First-principles data

Si2S3 (space group R-3m) / DFT-LDA / volume: 16.5 Å³/atom